compound, system, method, remark, reaction energy of the ligand's uptake [eV]
clean (110) facet of rutile-structured TiO2, "reaction Ti(tfac)* + Htfac(g) → Ti(tfac)2* + H* (on O) (tfac = trifluoroacetylacetonate) at a top Ti atom (originally bonded to 5 O), 1.15 nm² cell", r²SCAN+rVV10, not checked against measurements; a state may be metastable; sensitive to the slab's thickness, -0.63
5-coordinate surface site on α-AlF3(01-12), "reaction Al(NH2)2* + F* + NH3(g) → Al(NH2)3* + HF(g) at a top Al atom (originally bonded to 5 F), 1.92 nm² cell", RPBE//r²SCAN+rVV10, not checked against measurements; a state may be metastable, 1.67